{"compound": "amorphous InGaZnO4", "system": "Zn atom (bonded to 4 O at 1.91 to 2.11 Å), sample 5, generated by quenching, no defect introduced", "method": "HSE06 on r2SCAN geometries", "remark": "such values missed their lab check; a learned potential made the glass", "C_Q(⁶⁷Zn) [MHz]": 24.6}